Relaxed structures from a DFT study of SiMe3(NMe2) adsorbed on hydroxylated monoclinic ZrO2(001), with 7.5 bridging OH per nm²

They can include metastable forms and reference structures, such as a clean host or a free molecule. Learned potentials proposed many of the starting structures, and made any amorphous part.

A slab (C5H31NO72SiZr32), relaxed in r2SCAN+rVV10 with the first 36 atoms held:
142
Lattice="10.2553 0 0 0 10.4642 0 0 0 33" pbc="T T F"
H 3.344 1.965 5.001
H 8.471 1.965 5.001
H 3.344 7.197 5
H 8.47 7.197 5.002
O 3.894 1.322 5.456
O 9.021 1.323 5.457
O 3.893 6.554 5.456
O 9.021 6.554 5.457
H 0.603 0.282 5.557
H 5.73 0.278 5.562
H 0.602 5.511 5.561
H 5.73 5.51 5.561
O 4.349 3.903 5.783
O 9.478 3.904 5.783
O 4.349 9.136 5.783
O 9.477 9.136 5.783
O 1.222 0.825 6.076
O 6.349 0.824 6.078
O 1.222 6.057 6.077
O 6.349 6.056 6.077
Zr 3.026 5.014 6.702
Zr 8.153 5.014 6.702
Zr 3.026 10.246 6.702
Zr 8.154 10.246 6.702
Zr 5.121 2.435 6.93
Zr 10.249 2.435 6.93
Zr 5.122 7.667 6.93
Zr 10.249 7.667 6.93
O 1.74 3.493 7.247
O 6.868 3.492 7.246
O 1.74 8.725 7.247
O 6.868 8.724 7.247
O 3.649 1.244 8.036
O 8.777 1.244 8.037
O 3.649 6.476 8.036
O 8.777 6.476 8.037
O 4.067 3.924 8.341
O 9.197 3.925 8.339
O 4.07 9.157 8.335
O 9.196 9.157 8.339
O 0.86 1.638 8.845
O 5.988 1.64 8.846
O 0.861 6.869 8.845
O 5.987 6.871 8.846
Zr 2.494 2.8 9.242
Zr 7.625 2.799 9.24
Zr 2.498 8.032 9.238
Zr 7.624 8.032 9.241
Zr 4.758 0.223 9.674
Zr 9.883 0.223 9.676
Zr 4.758 5.454 9.676
Zr 9.888 5.455 9.677
O 1.312 4.281 10.001
O 6.441 4.282 9.991
O 1.308 9.513 9.993
O 6.44 9.517 9.992
O 3.185 1.336 10.628
O 8.312 1.337 10.628
O 3.186 6.567 10.627
O 8.315 6.568 10.629
O 3.658 3.878 10.931
O 8.79 3.876 10.923
O 3.659 9.107 10.909
O 8.784 9.111 10.923
O 0.399 0.928 11.567
O 5.522 0.923 11.572
O 0.401 6.158 11.572
O 5.528 6.154 11.565
Zr 2.093 4.993 11.885
Zr 7.218 4.99 11.875
Zr 2.092 10.226 11.868
Zr 7.218 10.225 11.876
Zr 4.343 2.423 12.318
Zr 9.477 2.425 12.315
Zr 4.348 7.655 12.305
Zr 9.469 7.653 12.316
O 0.885 3.547 12.695
O 6.008 3.546 12.681
O 0.869 8.793 12.69
O 6.008 8.779 12.68
O 2.76 1.299 13.227
O 7.9 1.295 13.223
O 2.774 6.536 13.222
O 7.882 6.526 13.223
O 3.217 3.993 13.526
O 8.34 3.978 13.502
O 3.216 9.217 13.471
O 8.335 9.212 13.506
O 5.067 1.775 14.331
O 10.206 1.762 14.348
O 5.066 7.004 14.333
O 10.18 7.008 14.324
Zr 1.72 2.782 14.629
Zr 6.841 2.779 14.604
Zr 1.718 8.01 14.597
Zr 6.84 8.015 14.616
Zr 3.807 0.197 14.841
Zr 8.93 0.213 14.86
Zr 3.79 5.465 14.886
Zr 8.927 5.451 14.855
O 0.502 4.433 15.417
O 5.636 4.415 15.404
O 5.676 9.711 15.39
O 0.492 9.661 15.452
O 2.472 1.3 15.797
O 7.574 1.3 15.787
H 1.135 5.096 15.782
O 2.327 6.465 15.752
O 7.597 6.552 15.793
H 1.148 10.295 15.807
H 6.303 10.353 15.783
H 6.236 4.988 15.914
O 3.006 9.056 15.961
O 2.97 3.88 16.113
O 8.08 3.885 16.086
O 8.094 9.117 16.093
H 3.567 3.213 16.465
H 8.643 3.235 16.513
H 8.669 8.449 16.477
H 4.843 7.002 16.883
H 3.012 8.852 16.945
H 4.002 5.732 17.822
C 4.771 6.507 17.858
H 0.893 8.189 18.03
H 5.735 6.04 18.069
H 5.783 9.618 18.103
H 1.89 6.76 18.294
H 1.789 10.389 18.443
N 2.871 8.598 18.611
C 1.673 7.76 18.67
H 3.46 0.124 18.963
Si 4.383 7.838 19.11
C 5.724 9.127 19.078
C 2.579 9.955 19.065
H 6.691 8.645 19.244
H 1.271 7.688 19.69
H 5.6 9.891 19.848
H 2.244 9.985 20.111
H 3.448 6.312 20.839
C 4.214 7.09 20.816
H 5.154 6.634 21.136
H 3.946 7.846 21.559

A slab (C5H31NO72SiZr32), relaxed in r2SCAN+rVV10 with the first 36 atoms held:
142
Lattice="10.2553 0 0 0 10.4642 0 0 0 33" pbc="T T F"
H 3.344 1.965 5.001
H 8.471 1.965 5.001
H 3.344 7.197 5
H 8.47 7.197 5.002
O 3.894 1.322 5.456
O 9.021 1.323 5.457
O 3.893 6.554 5.456
O 9.021 6.554 5.457
H 0.603 0.282 5.557
H 5.73 0.278 5.562
H 0.602 5.511 5.561
H 5.73 5.51 5.561
O 4.349 3.903 5.783
O 9.478 3.904 5.783
O 4.349 9.136 5.783
O 9.477 9.136 5.783
O 1.222 0.825 6.076
O 6.349 0.824 6.078
O 1.222 6.057 6.077
O 6.349 6.056 6.077
Zr 3.026 5.014 6.702
Zr 8.153 5.014 6.702
Zr 3.026 10.246 6.702
Zr 8.154 10.246 6.702
Zr 5.121 2.435 6.93
Zr 10.249 2.435 6.93
Zr 5.122 7.667 6.93
Zr 10.249 7.667 6.93
O 1.74 3.493 7.247
O 6.868 3.492 7.246
O 1.74 8.725 7.247
O 6.868 8.724 7.247
O 3.649 1.244 8.036
O 8.777 1.244 8.037
O 3.649 6.476 8.036
O 8.777 6.476 8.037
O 4.067 3.924 8.341
O 9.197 3.925 8.339
O 4.07 9.158 8.335
O 9.196 9.157 8.339
O 0.861 1.637 8.845
O 5.987 1.641 8.847
O 0.862 6.869 8.845
O 5.987 6.872 8.846
Zr 2.494 2.8 9.242
Zr 7.625 2.799 9.241
Zr 2.498 8.032 9.238
Zr 7.624 8.032 9.241
Zr 4.758 0.223 9.675
Zr 9.883 0.224 9.677
Zr 4.759 5.454 9.676
Zr 9.888 5.455 9.677
O 1.311 4.28 10.001
O 6.442 4.283 9.991
O 1.308 9.512 9.994
O 6.441 9.518 9.992
O 3.186 1.337 10.628
O 8.313 1.337 10.63
O 3.187 6.567 10.627
O 8.316 6.568 10.628
O 3.658 3.879 10.93
O 8.791 3.876 10.924
O 3.659 9.108 10.908
O 8.786 9.111 10.924
O 0.401 0.93 11.567
O 5.522 0.922 11.575
O 0.403 6.16 11.571
O 5.529 6.153 11.564
Zr 2.092 4.993 11.884
Zr 7.221 4.991 11.875
Zr 2.093 10.226 11.868
Zr 7.218 10.224 11.878
Zr 4.346 2.426 12.319
Zr 9.478 2.424 12.317
Zr 4.349 7.654 12.303
Zr 9.471 7.655 12.316
O 0.883 3.55 12.698
O 6.009 3.549 12.682
O 0.87 8.796 12.692
O 6.011 8.774 12.676
O 2.762 1.3 13.227
O 7.9 1.295 13.226
O 2.773 6.535 13.221
O 7.887 6.526 13.222
O 3.216 3.991 13.524
O 8.342 3.979 13.503
O 3.22 9.216 13.47
O 8.336 9.211 13.509
O 5.068 1.784 14.335
O 10.209 1.76 14.349
O 5.067 7.002 14.329
O 10.187 7.006 14.325
Zr 1.721 2.782 14.631
Zr 6.844 2.783 14.609
Zr 1.721 8.013 14.599
Zr 6.84 8.012 14.615
Zr 3.809 0.202 14.836
Zr 8.926 0.213 14.864
Zr 3.793 5.464 14.88
Zr 8.932 5.45 14.855
O 0.509 4.431 15.424
O 5.641 4.426 15.41
O 5.676 9.707 15.375
O 0.485 9.653 15.456
O 2.478 1.306 15.801
O 7.577 1.306 15.792
H 1.141 5.085 15.801
O 2.344 6.474 15.756
O 7.6 6.549 15.79
H 1.139 10.28 15.824
H 6.294 10.334 15.803
H 6.248 5.01 15.903
O 2.999 9.07 15.958
O 2.981 3.884 16.113
O 8.087 3.887 16.085
O 8.085 9.117 16.099
H 3.577 3.211 16.454
H 8.648 3.237 16.516
H 8.67 8.456 16.48
H 4.645 7.158 16.925
H 3.027 8.946 16.956
H 4.672 5.586 17.778
C 4.808 6.667 17.891
H 4.179 0.329 18.045
H 1.462 6.558 18.064
H 5.848 6.837 18.173
H 5.276 9.416 18.237
H 1.854 0.1 18.483
N 3.244 9.002 18.622
C 4.393 9.904 18.653
C 1.946 6.403 19.03
H 1.174 9.014 18.994
H 2.141 5.33 19.116
Si 3.555 7.333 19.11
C 2.036 9.674 19.094
H 4.625 10.252 19.669
H 1.259 6.683 19.831
H 2.113 9.993 20.143
C 4.253 7.268 20.845
H 5.192 7.819 20.922
H 4.456 6.235 21.139
H 3.556 7.686 21.576

A slab (C5H31NO72SiZr32), relaxed in r2SCAN+rVV10 with the first 36 atoms held:
142
Lattice="10.2553 0 0 0 10.4642 0 0 0 33" pbc="T T F"
H 3.344 1.965 5.001
H 8.471 1.965 5.001
H 3.344 7.197 5
H 8.47 7.197 5.002
O 3.894 1.322 5.456
O 9.021 1.323 5.457
O 3.893 6.554 5.456
O 9.021 6.554 5.457
H 0.603 0.282 5.557
H 5.73 0.278 5.562
H 0.602 5.511 5.561
H 5.73 5.51 5.561
O 4.349 3.903 5.783
O 9.478 3.904 5.783
O 4.349 9.136 5.783
O 9.477 9.136 5.783
O 1.222 0.825 6.076
O 6.349 0.824 6.078
O 1.222 6.057 6.077
O 6.349 6.056 6.077
Zr 3.026 5.014 6.702
Zr 8.153 5.014 6.702
Zr 3.026 10.246 6.702
Zr 8.154 10.246 6.702
Zr 5.121 2.435 6.93
Zr 10.249 2.435 6.93
Zr 5.122 7.667 6.93
Zr 10.249 7.667 6.93
O 1.74 3.493 7.247
O 6.868 3.492 7.246
O 1.74 8.725 7.247
O 6.868 8.724 7.247
O 3.649 1.244 8.036
O 8.777 1.244 8.037
O 3.649 6.476 8.036
O 8.777 6.476 8.037
O 4.07 3.925 8.335
O 9.196 3.925 8.339
O 4.068 9.156 8.34
O 9.197 9.157 8.34
O 0.861 1.637 8.845
O 5.988 1.639 8.847
O 0.86 6.871 8.846
O 5.988 6.872 8.845
Zr 2.498 2.8 9.237
Zr 7.625 2.799 9.241
Zr 2.496 8.031 9.241
Zr 7.625 8.031 9.241
Zr 4.76 0.221 9.675
Zr 9.887 0.223 9.677
Zr 4.759 5.455 9.675
Zr 9.884 5.455 9.677
O 1.31 4.281 9.993
O 6.442 4.285 9.992
O 1.312 9.512 9.998
O 6.441 9.512 9.995
O 3.188 1.334 10.623
O 8.315 1.335 10.63
O 3.187 6.567 10.629
O 8.313 6.568 10.63
O 3.661 3.875 10.908
O 8.787 3.877 10.924
O 3.659 9.108 10.927
O 8.79 9.108 10.925
O 0.403 0.925 11.57
O 5.529 0.92 11.567
O 0.399 6.16 11.57
O 5.526 6.155 11.573
Zr 2.093 4.994 11.869
Zr 7.221 4.993 11.877
Zr 2.093 10.223 11.879
Zr 7.221 10.223 11.878
Zr 4.35 2.425 12.301
Zr 9.474 2.422 12.317
Zr 4.346 7.653 12.32
Zr 9.478 7.657 12.318
O 6.013 3.543 12.677
O 0.875 3.556 12.688
O 0.882 8.782 12.695
O 6.006 8.783 12.69
O 2.778 1.3 13.212
O 7.89 1.295 13.226
O 2.763 6.53 13.229
O 7.9 6.528 13.227
O 3.217 3.987 13.469
O 8.341 3.981 13.507
O 3.215 9.216 13.515
O 8.342 9.214 13.507
O 5.071 1.772 14.335
O 10.192 1.771 14.331
O 5.07 7.007 14.338
O 10.205 6.998 14.349
Zr 1.732 2.776 14.598
Zr 6.842 2.781 14.612
Zr 1.722 8.013 14.629
Zr 6.845 8.011 14.613
Zr 3.805 5.43 14.85
Zr 3.805 0.222 14.861
Zr 8.931 0.22 14.862
Zr 8.934 5.445 14.863
O 0.503 4.426 15.434
O 5.673 4.471 15.382
O 0.512 9.668 15.422
O 5.645 9.661 15.424
O 2.382 1.248 15.748
O 7.58 1.309 15.793
H 6.293 5.099 15.806
O 2.475 6.541 15.8
O 7.581 6.533 15.791
H 1.143 10.319 15.801
H 1.147 5.032 15.851
H 6.267 10.253 15.888
O 2.999 3.839 15.988
O 8.093 3.88 16.094
O 2.98 9.12 16.104
O 8.093 9.115 16.086
H 8.662 3.22 16.502
H 3.564 8.453 16.476
H 8.654 8.468 16.52
H 3.332 3.376 16.818
H 5.081 1.364 17.374
H 0.674 2.675 17.563
H 5.775 3.567 17.883
H 3.528 0.739 17.981
H 1.192 1.113 18.205
C 4.352 1.42 18.196
N 3.869 2.792 18.325
H 2.113 5.292 18.329
C 0.969 2.146 18.474
C 4.983 3.696 18.625
H 4.651 4.734 18.582
H 4.875 1.075 19.099
H 0.112 2.146 19.154
Si 2.401 3.025 19.287
C 2.058 4.857 19.332
H 5.417 3.51 19.618
H 1.048 5.031 19.713
H 2.748 5.403 19.978
H 2.812 1.265 20.997
C 2.662 2.348 21.012
H 3.533 2.799 21.494
H 1.795 2.549 21.645

A slab (C5H31NO72SiZr32), relaxed in r2SCAN+rVV10 with the first 36 atoms held:
142
Lattice="10.2553 0 0 0 10.4642 0 0 0 33" pbc="T T F"
H 3.344 1.965 5.001
H 8.471 1.965 5.001
H 3.344 7.197 5
H 8.47 7.197 5.002
O 3.894 1.322 5.456
O 9.021 1.323 5.457
O 3.893 6.554 5.456
O 9.021 6.554 5.457
H 0.603 0.282 5.557
H 5.73 0.278 5.562
H 0.602 5.511 5.561
H 5.73 5.51 5.561
O 4.349 3.903 5.783
O 9.478 3.904 5.783
O 4.349 9.136 5.783
O 9.477 9.136 5.783
O 1.222 0.825 6.076
O 6.349 0.824 6.078
O 1.222 6.057 6.077
O 6.349 6.056 6.077
Zr 3.026 5.014 6.702
Zr 8.153 5.014 6.702
Zr 3.026 10.246 6.702
Zr 8.154 10.246 6.702
Zr 5.121 2.435 6.93
Zr 10.249 2.435 6.93
Zr 5.122 7.667 6.93
Zr 10.249 7.667 6.93
O 1.74 3.493 7.247
O 6.868 3.492 7.246
O 1.74 8.725 7.247
O 6.868 8.724 7.247
O 3.649 1.244 8.036
O 8.777 1.244 8.037
O 3.649 6.476 8.036
O 8.777 6.476 8.037
O 4.069 3.925 8.34
O 9.195 3.924 8.34
O 4.069 9.157 8.339
O 9.198 9.158 8.335
O 0.861 1.639 8.845
O 5.988 1.638 8.846
O 0.861 6.871 8.846
O 5.989 6.869 8.845
Zr 2.497 2.799 9.241
Zr 7.624 2.799 9.242
Zr 2.497 8.031 9.241
Zr 7.625 8.031 9.238
Zr 4.757 0.223 9.677
Zr 9.887 0.222 9.675
Zr 4.759 5.455 9.677
Zr 9.887 5.453 9.675
O 1.314 4.28 9.995
O 6.439 4.28 9.998
O 1.314 9.517 9.992
O 6.437 9.513 9.993
O 3.185 1.336 10.629
O 8.314 1.335 10.63
O 3.188 6.567 10.629
O 8.316 6.566 10.624
O 3.662 3.876 10.925
O 8.787 3.875 10.928
O 3.659 9.109 10.924
O 8.788 9.107 10.908
O 0.398 0.923 11.573
O 5.527 0.927 11.57
O 0.402 6.153 11.567
O 5.531 6.158 11.569
Zr 2.093 4.99 11.878
Zr 7.22 4.99 11.879
Zr 2.094 10.225 11.877
Zr 7.22 10.226 11.87
Zr 4.351 2.425 12.318
Zr 9.473 2.42 12.32
Zr 4.347 7.654 12.317
Zr 9.477 7.656 12.301
O 0.879 3.55 12.69
O 6.01 3.55 12.695
O 0.886 8.775 12.676
O 6.001 8.789 12.689
O 2.773 1.296 13.227
O 7.89 1.297 13.23
O 2.763 6.527 13.226
O 7.906 6.531 13.212
O 3.214 3.981 13.507
O 8.343 3.983 13.515
O 3.213 9.213 13.507
O 8.345 9.218 13.47
O 5.078 1.765 14.349
O 10.198 1.774 14.338
O 5.064 7.003 14.331
O 10.199 7.004 14.333
Zr 1.717 2.778 14.613
Zr 6.849 2.781 14.63
Zr 1.715 8.013 14.611
Zr 6.86 8.008 14.599
Zr 3.806 0.212 14.863
Zr 8.931 0.198 14.851
Zr 3.804 5.452 14.861
Zr 8.933 5.454 14.861
O 0.517 4.427 15.423
O 5.639 4.436 15.424
O 0.544 9.701 15.382
O 5.629 9.655 15.438
O 7.511 6.48 15.747
O 2.453 1.3 15.791
O 7.603 1.31 15.801
H 6.271 5.087 15.801
O 2.453 6.541 15.792
H 1.164 10.33 15.804
H 1.14 5.017 15.89
H 6.273 10.258 15.858
O 8.124 9.072 15.991
O 2.965 3.882 16.086
O 8.108 3.889 16.105
O 2.965 9.111 16.094
H 3.525 3.235 16.521
H 8.692 3.221 16.476
H 3.534 8.452 16.501
H 8.458 8.607 16.82
H 10.24 6.635 17.317
H 5.809 7.833 17.584
H 8.716 5.958 17.945
H 0.639 8.838 17.878
H 6.363 6.273 18.199
C 9.526 6.657 18.154
N 9.008 8.013 18.316
H 7.197 0.005 18.395
C 6.123 7.298 18.485
C 10.103 8.939 18.625
H 9.746 9.969 18.598
H 10.076 6.311 19.04
H 5.274 7.272 19.174
Si 7.546 8.19 19.299
C 7.163 10.012 19.388
H 0.29 8.749 19.613
H 6.153 10.155 19.784
H 7.848 0.096 20.038
H 8.015 6.4 20.962
C 7.841 7.478 21.004
H 8.706 7.937 21.489
H 6.976 7.644 21.651

A slab (C5H31NO72SiZr32), relaxed in r2SCAN+rVV10 with the first 36 atoms held:
142
Lattice="10.2553 0 0 0 10.4642 0 0 0 33" pbc="T T F"
H 3.344 1.965 5.001
H 8.471 1.965 5.001
H 3.344 7.197 5
H 8.47 7.197 5.002
O 3.894 1.322 5.456
O 9.021 1.323 5.457
O 3.893 6.554 5.456
O 9.021 6.554 5.457
H 0.603 0.282 5.557
H 5.73 0.278 5.562
H 0.602 5.511 5.561
H 5.73 5.51 5.561
O 4.349 3.903 5.783
O 9.478 3.904 5.783
O 4.349 9.136 5.783
O 9.477 9.136 5.783
O 1.222 0.825 6.076
O 6.349 0.824 6.078
O 1.222 6.057 6.077
O 6.349 6.056 6.077
Zr 3.026 5.014 6.702
Zr 8.153 5.014 6.702
Zr 3.026 10.246 6.702
Zr 8.154 10.246 6.702
Zr 5.121 2.435 6.93
Zr 10.249 2.435 6.93
Zr 5.122 7.667 6.93
Zr 10.249 7.667 6.93
O 1.74 3.493 7.247
O 6.868 3.492 7.246
O 1.74 8.725 7.247
O 6.868 8.724 7.247
O 3.649 1.244 8.036
O 8.777 1.244 8.037
O 3.649 6.476 8.036
O 8.777 6.476 8.037
O 4.068 3.925 8.34
O 9.198 3.925 8.336
O 4.069 9.156 8.338
O 9.196 9.157 8.338
O 0.86 1.639 8.844
O 5.988 1.639 8.847
O 0.861 6.871 8.845
O 5.986 6.873 8.847
Zr 2.495 2.801 9.241
Zr 7.626 2.8 9.239
Zr 2.497 8.031 9.241
Zr 7.625 8.03 9.239
Zr 4.758 0.223 9.675
Zr 9.886 0.223 9.675
Zr 4.757 5.456 9.677
Zr 9.89 5.453 9.677
O 1.315 4.284 9.998
O 6.443 4.289 9.985
O 1.313 9.514 9.992
O 6.438 9.51 9.995
O 3.187 1.337 10.628
O 8.314 1.335 10.626
O 3.185 6.568 10.632
O 8.316 6.567 10.629
O 3.66 3.879 10.926
O 8.791 3.876 10.913
O 3.66 9.105 10.923
O 8.784 9.109 10.922
O 0.404 0.927 11.563
O 5.523 0.918 11.569
O 0.402 6.157 11.572
O 5.525 6.155 11.575
Zr 2.101 4.997 11.887
Zr 7.219 4.99 11.869
Zr 2.094 10.225 11.873
Zr 7.215 10.219 11.876
Zr 4.344 2.424 12.311
Zr 9.481 2.424 12.306
Zr 4.345 7.654 12.321
Zr 9.469 7.652 12.311
O 0.888 3.55 12.685
O 6.019 3.529 12.658
O 0.87 8.791 12.683
O 6.002 8.783 12.699
O 2.764 1.3 13.223
O 7.903 1.29 13.215
O 2.776 6.53 13.235
O 7.883 6.526 13.224
O 3.227 3.993 13.52
O 8.347 3.98 13.484
O 3.21 9.219 13.499
O 8.336 9.208 13.507
O 5.078 1.76 14.321
O 10.201 1.769 14.33
O 10.192 7.003 14.32
O 5.063 7.016 14.366
Zr 1.721 2.782 14.611
Zr 6.856 2.765 14.582
Zr 1.707 8.021 14.601
Zr 6.843 8.012 14.625
Zr 8.93 5.448 14.843
Zr 3.803 0.221 14.857
Zr 8.935 0.214 14.855
Zr 3.804 5.459 14.91
O 5.662 4.42 15.346
O 0.504 4.438 15.411
O 0.508 9.665 15.43
O 5.637 9.665 15.434
O 2.455 1.303 15.786
O 7.591 1.303 15.781
O 2.407 6.544 15.777
O 7.611 6.546 15.799
H 1.125 5.045 15.859
H 6.232 4.977 15.905
H 1.131 10.256 15.896
H 6.255 10.255 15.906
O 2.937 3.878 16.084
O 8.091 3.869 16.052
O 2.958 9.117 16.073
O 8.089 9.121 16.093
H 3.547 8.454 16.444
H 8.639 3.224 16.508
H 8.656 8.467 16.511
H 3.493 3.255 16.56
H 5.395 2.77 17.319
H 4.559 7.835 17.834
H 6.17 7.118 17.944
H 7.607 5.196 17.989
H 2.598 6.476 18.051
N 4.573 5.772 18.264
C 5.091 2.829 18.366
C 5.169 7.104 18.374
H 4.03 2.578 18.451
H 2.724 4.822 18.628
C 3.171 5.815 18.702
H 5.644 2.055 18.907
C 7.301 4.905 18.994
Si 5.485 4.506 19.1
H 7.889 4.03 19.282
H 5.225 7.468 19.413
H 7.554 5.716 19.682
H 3.075 6.167 19.74
C 5.007 4.455 20.913
H 3.98 4.118 21.067
H 5.664 3.765 21.449
H 5.111 5.435 21.385
